Calculations on Ba2AlVSe6 (space group P4/mmm, no. 123) with PW91 (remark: doubtful: it includes the strain energy of another functional's geometry) yield a formation enthalpy of -1.09 eV per atom.
Calculations on Hf2SiN4 (space group I-42d, no. 122) with GLLB-SC yield a calculated direct band gap of 3.504 eV.
Calculations on ordered Zr0.5Ti0.5Se2 (space group P-4m2, no. 115) with DFT (PBEsol) yield a density of states N(E) averaged over approximately EF ± 0.2 eV of 0.135 states/eV per atom.
With DFT-LDA, we obtain for Al7P4As3 (space group R3m, no. 160) (R3m order with 29% unlike pairs) (remark: doubtful: it includes the strain energy of another functional's geometry) an E − E(R3m order, 43% unlike pairs) of 0.077 meV per atom.